{"compound": "orthorhombic InTaO4 (indium tantalate)", "space_group": "Cmcm", "system": "-0.8% isotropic strain within the (001) plane", "method": "PBEsol", "electron band mass [m_e]": 0.57}
{"compound": "orthorhombic perovskite potassium niobium oxide", "method": "PBEsol", "electron band mass [m_e]": 0.47}
{"compound": "triclinic C8H12N4", "space_group": "P-1", "system": "-2.4% [001] uniaxial strain", "method": "r²SCAN+D3(BJ)", "electron band mass [m_e]": 3.31}
{"compound": "triclinic GeH3F2NOS", "space_group": "P-1", "system": "pressure: 0.5 GPa", "method": "rVV10", "electron band mass [m_e]": 1.03}
{"compound": "Os2Sb2TeS", "space_group": "P-1", "system": "-1.2% uniaxial strain along [010]", "method": "PBEsol", "electron band mass [m_e]": 0.49}
{"compound": "C4H10NO5Re", "space_group": "Pca21", "system": "at 1.5 GPa", "method": "r²SCAN+D3(BJ)", "remark": "doubtful", "electron band mass [m_e]": 7.39}
{"compound": "monoclinic AlBr2I", "space_group": "C2/m", "method": "LDA", "electron band mass [m_e]": 1.02}
{"compound": "rocksaline MoMgN2", "system": "+1% strain along the [11-20] axis, no transverse cell relaxation", "method": "GLLB-SC", "electron band mass [m_e]": 0.57}